DFT results

Compound, Space group, System, experiment, Method, Remark, Surface energy [J/m²]
wurtzite ClCu, P63mc, "(11-20) facet, thickness t = 3.8 Å", -, DFT (PBE), -, 0.03
ordered InSb0.5As0.5, P-4m2, "(100) facet, thickness t = 11.4 Å", -, SevenNet-l3i5 (machine-learned potential), -, 0.34
Al, Fm-3m, "(110) surface, 8.5 Å film", "Al (Fm-3m): mean surface energy = 1.1 J/m² (300 K, approximate)", SevenNet-0 (machine-learned potential), -, 0.71
CaF4Hg, Cmmm, "(010) facet, thickness t = 11.1 Å", -, PBE+D3, -, 0.60
IrRu, P4/mmm, "(110) facet, thickness t = 5.7 Å", -, r2SCAN meta-GGA, doubtful: it includes the strain energy of another functional's geometry, 3.37
CoCuV, I4mm, "(100) facet, thickness t = 4.5 Å", -, MACE-MPA-0 (machine-learned potential), -, 2.27
YVO4, I41/amd, "(110) surface, 7.5 Å film", -, WC, -, 0.87
wurtzite InP, -, "(10-10) facet, thickness t = 3.6 Å", "InP (F-43m): surface energy = 0.86 J/m² (single crystal, (110) face, indentation bend fracture)", DFT-LDA, -, 0.58